Calculated properties

| Crystal | Space group | Case | Method | Remark | Result |
|---|---|---|---|---|---|
| ZnInGaO4 | R3m | vacancy on In's site, ordered model, charge -3, no free-carrier scattering, 1e20 defects/cm³ | r²SCAN + T-matrix and Boltzmann transport | this method missed its lab check on dopants that give free carriers; the defect's scattering is probably a little low; the real, disordered material conducts heat much less well; a lower structure may have been missed; this charge state may not be the stable one | ⟨τph-def⁻¹⟩ at 1 THz 3.0 ns⁻¹; ⟨τph-def⁻¹⟩ at 1.5 THz 15 ns⁻¹ |
| HZO (HfZrO₄) | Pc | H-vacancy pair (Hᵢ–Vac_O), on the O site with 2 Hf + 1 Zr neighbours at a mean 2.11 Å, net spin 0 μB at charge +3 and 1 μB at charge +2 | DD-r²SCAN | one charge is never the lowest (negative U); the pair isn't bound at some charges; the host also self-traps holes; such values missed their lab check | FWHM at 0 K of the luminescence from hole capture by a centre of charge +2 0.50 eV |
| heavily sulfur-doped GaAlAs₂ (P-4m2) with 6.25% arsenic-site substitution (1.4×10²¹ cm⁻³) | - | ordered alloy, periodic array of neutral dopants, at the undoped r2SCAN lattice, no spin-orbit coupling | LAK on r²SCAN geometries | not checked against measurements | doped-to-undoped band velocity ratio at the Fermi surface, corrected for supercell band folding 0.95; Bloch character of the unfolded band at the Fermi energy 89 %; S band character at EF 5.4 %; pre-doping band weight on the replaced atom at EF 2.5 % |
| gallium nitride (GaN) | - | F-Mg pair (Fᵢ–Mg_Ga), charge -1, spin 1/2, about Cs symmetry, nucleus: F with 1 Mg at 1.85 Å, part of the defect, 2.18 Å from the atom with the most spin | DD-PBE0 on HSE06 geometries | - | ¹⁹F isotropic hfc constant 261 MHz; axial component b of the fluorine-19 hyperfine interaction (A∥ = a_iso + 2b) 158 MHz; N↑ − N↓ in the atom's Voronoi cell 0.079 electrons |